According to HISS, a Se vacancy with added NH near the interface of amorphous HfO2 on monolayer WSe2 (1.6 Å from interface 1 in monolayer WSe<sub>2</sub>) (remark: one site in one model; not checked against measurements) has a passivation reaction energy (negative if exothermic) exchanging atoms with N2 molecules and H2 molecules (Fermi level at mid-gap of monolayer WSe2) of -3.03 eV and a passivation reaction energy (negative if exothermic) from NH3, releasing H2 (Fermi level at mid-gap of monolayer WSe2) of -1.81 eV.

According to r2SCAN+rVV10, the band of the Hf-O stretch of O bonded to Hf and Mo (mixed with the skeletal bend at Mo bonded to five O; the lower in wavenumber of 2 such; 3 modes per cell) at the reacting site after the step O-MoO2Cl* + H2O → O-MoO2(OH)* + HCl (earlier: MoO2Cl2 binds at O-H and loses Cl as HCl) on hydroxylated monoclinic HfO2(-111), with 2.3 terminal OH and 2.3 bridging OH per nm² (1.3 nm² cell) (remark: the product may have lower forms; less sure, as it couples to atoms that were held) has a portion of the band attributable to the stated motion of 48 %.

According to rev-vdW-DF2, the band of the symmetric C-H stretch of CH3 bonded to C (4 modes per cell) at the reacting site after the step Hf(NEtMe)4 → Hf(NEtMe)3* + NEtMe* on Ge(100)-p(2×2) (clean, buckled dimers) (slab model with a cell area of 1.3 nm²) (remark: the product may have lower forms) has an intensity-weighted band center in the harmonic approximation of 2924 1/cm.

According to RPBE//rev-vdW-DF2, the dissociation of adsorbed WOCl<sub>4</sub> into adsorbed WOCl<sub>3</sub> and Cl on H-covered, Si-terminated tetragonal WSi<sub>2</sub>(112) (7.2 H nm⁻²) (periodic surface cell of 1.24 square nanometres) (remark: the layer rearranges into a higher form than its reference, and a lower one may exist; the clean surface was searched harder than the layer; DFT didn't follow the whole path; the clean surface's value is doubtful; it binds differently on the clean surface) has a transition-state energy relative to that on the clean surface, both referenced to the gas phase of 1.07 eV.

According to DD-RSH-CAM, Ir on Al's site in InAlP2 in P-4m2 has a shortest Ir–P bond length, q = +2 of 2.26 angstrom, an Ir displacement from the ideal lattice site, charge state +2 of 0.00 angstrom, a shortest Ir–P bond length, q = +1 of 2.28 angstrom, an Ir displacement from the ideal lattice site, charge state +1 of 0.11 angstrom, a shortest Ir–P bond length, q = 0 of 2.30 angstrom and an Ir displacement from the ideal lattice site, charge state 0 of 0.25 angstrom.

At the RPBE + defect scattering theory level, O<sub>i</sub>–V<sub>Al</sub> in cubic Al<sub>2</sub>La in Fd-3m, no. 227 (remark: not checked against measurements) shows a residual resistivity per atomic percent in the dilute limit of 44.9 μΩ cm per at.%.

At the harmonic transition-state theory on r2SCAN+rVV10//rev-vdW-DF2 level, Mo(CH<sub>2</sub>CHCHCH<sub>2</sub>)<sub>3</sub>* → Mo(CH<sub>2</sub>CHCHCH<sub>2</sub>)<sub>2</sub>* + CH<sub>2</sub>CHCHCH<sub>2</sub>* on Mo(110) (remark: the same calculation in rev-vdW-DF2 missed its lab check on barriers; the barrier may be far too high, as the path may not begin at the reactant's lowest pose; no saddle, as the path falls straight to the products) shows a log10 k<sub>f</sub>(200 °C) in s⁻¹ of -2.7, a log10 k<sub>f</sub>(300 °C) in s⁻¹ of 0.0 and a log10 k<sub>f</sub>(400 °C) in s⁻¹ of 1.9.

At the r2SCAN meta-GGA level, ZnO (space group P6_3mc) doped with 5.9×10²⁰ cm⁻³ of Sc replacing 1.39% of the Zn atoms (periodic charge-neutral doping, pristine r2SCAN lattice constants, SOC not included) (remark: not checked against measurements) shows a theoretical E<sub>C</sub> − E<sub>V</sub> of the undoped host of 1.232 eV.